{"formula": "Al₅GaAg", "sg": "P4/mmm", "xc": "MACE-MPA-0 (machine-learned potential)", "C44 [GPa]": 14.65, "VRH Poisson's ratio": 0.402, "polycrystalline longitudinal elastic wave velocity vl [km/s]": 4.689, "transverse acoustic velocity vT in polycrystalline form [km/s]": 1.900, "Debye temperature from elastic wave velocities [K]": 244.4}
{"formula": "LiNbRhGa", "sg": "F-43m", "xc": "r2SCAN meta-GGA", "formation energy [eV atom⁻¹]": -0.59}
{"formula": "Pb₃Sn₂Si₃", "sg": "Cmm2", "xc": "DFT (PBEsol)", "ρ [g/cm3]": 6.403, "mean distance to the closest neighbouring atom [Å]": 2.582, "unit-cell edge length a [Å]": 8.709, "length of lattice vector b [Å]": 8.842, "c-axis length [Å]": 6.354, "mean distance between the lead site and the 4 closest atoms [Å]": 2.818}
{"formula": "ordered W₀.₅Mo₀.₅Al₅", "sg": "P312", "xc": "HSE06 hybrid DFT", "lowest q = 0 optical phonon frequency ν_opt (minus sign if imaginary) [cm⁻¹]": 135.2}
{"formula": "Ag₂Cs₃Br", "sg": "P4/mmm", "xc": "rev-vdW-DF2", "remark": "without LO-TO splitting", "top zone-centre optical mode [cm⁻¹]": 85}
{"formula": "LuBiO3", "sg": "R-3", "case": "at 2 GPa", "xc": "r2SCAN meta-GGA", "unit-cell edge length a [Å]": 5.904, "c-axis length [Å]": 14.46, "ρ [g/cm3]": 9.860, "mean distance to the closest neighbouring atom [Å]": 2.196}
{"formula": "Ba2CoSi", "sg": "R3m", "xc": "DFT (PBEsol)", "C13 [GPa]": 3.32, "C33 [GPa]": 28.17, "C44 [GPa]": 1.22, "VRH Poisson's ratio": 0.363}
{"formula": "CuYP", "sg": "P6̄m2", "xc": "HSE06 hybrid DFT", "calculated band gap [eV]": 0.00}
{"formula": "ordered Cd₀.₂₅Zn₀.₇₅S₀.₇₅Se₀.₂₅", "sg": "R3m", "xc": "SevenNet-l3i5 (machine-learned potential)", "volume per atom [A^3/atom]": 22.5}
{"formula": "MoTiP₂", "sg": "P3̄m1", "xc": "SOGGA", "lowest q = 0 optical phonon frequency ν_opt (minus sign if imaginary) [cm⁻¹]": 232.2}
{"formula": "Mg3Cu3S4Te2", "sg": "P3m1", "xc": "MS0", "volume per atom [A^3/atom]": 22.5}
{"formula": "WSnO₅", "sg": "Amm2", "xc": "MACE-MPA-0 (machine-learned potential)", "lowest q = 0 optical phonon frequency ν_opt (minus sign if imaginary) [cm⁻¹]": -60.82}
{"formula": "ordered Cs₀.₂K₀.₈H", "sg": "C2/m", "xc": "PET-MAD-S 1.6 (machine-learned potential)", "formation energy [eV atom⁻¹]": -0.26}
{"formula": "Ga₂Al₃N₄As", "sg": "R3m", "xc": "r2SCAN meta-GGA", "lowest q = 0 optical phonon frequency ν_opt (minus sign if imaginary) [cm⁻¹]": 39.44}
{"formula": "NiCu₂Ba", "sg": "R3m", "xc": "r2SCAN+SOC", "calculated band gap [eV]": 0.00}
{"formula": "ordered AlP₀.₅Sb₀.₅", "sg": "Pmc2₁", "xc": "r2SCAN meta-GGA", "unit-cell edge length a [Å]": 4.101, "length of lattice vector b [Å]": 7.115, "c-axis length [Å]": 6.753, "ρ [g/cm3]": 3.484, "mean distance to the closest neighbouring atom [Å]": 2.452, "minimum first-shell distance around Al [Å]": 2.379}